Calculated properties

## alpha-quartz SiO₂, P_Si-P_Si complex, spin magnetic moments of 0 and 1 μB in charge states +2 and +1, respectively
r2SCAN results
remark: one charge is never the lowest (negative U); the pair isn't bound at some charges; one vibration describes it poorly; the carrier changes its orbital on the way; from an extrapolated curve; such barriers missed their lab check, and real ones can be far lower
classical barrier to electron trapping by the defect in charge state +2, from configuration-coordinate curves: 0.08 eV
electron capture barrier from Marcus theory (initial charge state +2): 0.05 eV
Marcus barrier for hole capture in charge state +1: 0.00 eV